{"formula": "Hf₂Au₂Al", "sg": "Cmmm", "xc": "r²SCAN", "mean Bader charge (Hf) [e]": 1.24, "mean Bader charge (Au) [e]": -1.45, "mean Bader charge (Al) [e]": 0.41}
{"formula": "BaCuPd₂F₈", "sg": "P1̄", "xc": "HSE06", "theoretical least direct gap [eV]": 3.24}
{"formula": "TiFe4Au", "sg": "F-43m", "xc": "r²SCAN", "formation energy [eV/atom]": -0.11}
{"formula": "Sr₂Os₃B₅", "sg": "C2", "xc": "r²SCAN", "nearest neighbours (B–B) [Å]": 1.66, "nearest neighbours (Os–B) [Å]": 1.98, "nearest neighbours (Sr–B) [Å]": 2.76}
{"formula": "Ca₂Pt₃GaSi₄", "sg": "P4̄m2", "xc": "r²SCAN", "states at the Fermi level per eV per atom of its element (Ca 3d)": 0.28, "states at the Fermi level per eV per atom of its element (Pt 5d)": 0.23, "states at the Fermi level per eV per atom of its element (Ga 4s)": 0.065, "states at the Fermi level per eV per atom of its element (Ga 4p)": 0.17, "states at the Fermi level per eV per atom of its element (Si 3p)": 0.36}
{"formula": "CoMn₂Ti₃(PO₄)₆", "sg": "P1", "xc": "r2SCAN+U", "electron density of states mass [m_e]": 14, "effective density of conduction states at 300 K [per cm³]": 1.3e+21, "distance to the next conduction band of its spin [eV]": 0.09, "distance to the conduction bottom of the other spin [eV]": 0.00, "hole density of states mass [m_e]": 15, "effective density of valence states at 300 K [per cm³]": 1.4e+21}
{"formula": "CaYIn", "sg": "P63/mmc", "xc": "r²SCAN", "states at the Fermi level per eV per atom of its element (Ca 3d)": 0.12, "states at the Fermi level per eV per atom of its element (Y 4d)": 0.20, "states at the Fermi level per eV per atom of its element (In 5s)": 0.002, "states at the Fermi level per eV per atom of its element (In 5p)": 0.083}
{"formula": "C₁₈H₉Cl₂F₃N₄O", "sg": "P2₁", "xc": "r2SCAN+rVV10", "mean Bader basin volume (C) [Å³]": 9.7, "mean Bader basin volume (H) [Å³]": 5.8, "mean Bader basin volume (O) [Å³]": 16.1, "mean Bader basin volume (N) [Å³]": 15.6, "mean Bader basin volume (Cl) [Å³]": 29.1, "mean Bader basin volume (F) [Å³]": 14.9}
{"formula": "InAlTeO₆", "sg": "P3̄1c", "xc": "r²SCAN", "bulk modulus [GPa]": 180}
{"formula": "K₂NdSmS₄", "sg": "P2/m", "xc": "HSE06", "remark": "4f levels left out", "theoretical least direct gap [eV]": 3.12}
{"formula": "Nb₂RuSi₂", "sg": "P4/mbm", "xc": "r²SCAN", "mean Bader basin volume (Nb) [Å³]": 14.3, "mean Bader basin volume (Ru) [Å³]": 19.3, "mean Bader basin volume (Si) [Å³]": 13.8}
{"formula": "V₆O₇F₅", "sg": "P1", "xc": "r2SCAN+U", "nearest neighbours (V–O) [Å]": 1.82, "nearest neighbours (V–F) [Å]": 1.99}